First-principles data

r2SCAN meta-GGA predicts that the (100) surface of Hg3Zn2Te5 [Imm2] (6.7 Å film) has a specific surface energy of 0.22 J m-2.